Calculated properties

r²SCAN+D4 gives trigonal Hf(SeO3)2 (P-3, No. 147) an enthalpy of formation of -1.83 eV atom⁻¹.

r2SCAN gives ReMnB4 (Pmmn) an enthalpy of formation of -0.31 eV atom⁻¹.

optB86b-vdW predicts that orthorhombic AgBiO2 (Pca2_1, No. 29) has an enthalpy of formation of -0.86 eV atom⁻¹.

r2SCAN gives hexagonal ReMn2 (P6_3/mmc, No. 194) an enthalpy of formation of 0.05 eV atom⁻¹.

r²SCAN+U gives rhombohedral Ta2V4O9 (R-3, No. 148) an enthalpy of formation of -2.64 eV atom⁻¹.

r2SCAN predicts that monoclinic Sc4SnS8 (C2/m, No. 12) has an enthalpy of formation of -1.78 eV atom⁻¹.

r2SCAN predicts that full-Heusler ScPt2Sn has an enthalpy of formation of -0.93 eV atom⁻¹.

r2SCAN gives Y6C2O2N (C2/m) an enthalpy of formation of -1.78 eV atom⁻¹.

r2SCAN predicts that Ti4N3 (P2/c) has an enthalpy of formation of -1.78 eV atom⁻¹.

r2SCAN gives orthorhombic Li3NbO4 (Pmn2_1, No. 31) an enthalpy of formation of -2.61 eV atom⁻¹.

r²SCAN+U gives rhombohedral Dy4HfMo3O14 (R-3, No. 148) an enthalpy of formation of -3.22 eV atom⁻¹.

HSE06 predicts that monoclinic KCaVO4 (P2_1/c, No. 14) has an enthalpy of formation of -2.66 eV atom⁻¹.

r2SCAN predicts that orthorhombic ZrSn2O6 (Pmn2_1, No. 31) has an enthalpy of formation of -2.47 eV atom⁻¹.

r²SCAN+U gives Cr16O25 (P-3) an enthalpy of formation of -2.29 eV atom⁻¹.

r2SCAN predicts that hexagonal CoSn (P6/mmm, No. 191) has an enthalpy of formation of 0.05 eV atom⁻¹. Experimentally, it has a formation enthalpy of -30.1 kJ/mol, or -0.156 eV/atom (298 K).

r2SCAN predicts that NiTiO3 (R3c) has an enthalpy of formation of -2.47 eV atom⁻¹. As measured, NiTiO3 (R-3) has a formation enthalpy of -1202.4 kJ/mol (298 K).

HSE06 gives orthorhombic LiZnGaO3 (C222, No. 21) an enthalpy of formation of -1.90 eV atom⁻¹.

r²SCAN+rVV10 gives monoclinic K8Sr4Hg4BiSb3As4 (Pm, No. 6) an enthalpy of formation of -0.73 eV atom⁻¹.

r2SCAN gives tetragonal Li2O2 (P4_2/mnm, No. 136) an enthalpy of formation of -1.48 eV atom⁻¹. When Li2O2 (hexagonal, P63/mmc) is measured, the formation enthalpy is -1.6392 eV/atom (298 K).

r2SCAN predicts that cubic ZnBeIn4S8 (F-43m, No. 216) has an enthalpy of formation of -0.81 eV atom⁻¹.

HSE06+D3 predicts that orthorhombic HfSnS3 (Pnma, No. 62) has an enthalpy of formation of -1.29 eV atom⁻¹.

r²SCAN+U predicts that tetragonal Ba4Sr4PbFe4Hf2O16Br6 (P-4m2, No. 115) has an enthalpy of formation of -2.66 eV atom⁻¹.

r2SCAN gives monoclinic Gd2Si2O7 (P2_1/c, No. 14) an enthalpy of formation of -3.43 eV atom⁻¹.

r²SCAN+rVV10 predicts that orthorhombic SmErO3 (Pnma, No. 62) has an enthalpy of formation of -3.86 eV atom⁻¹.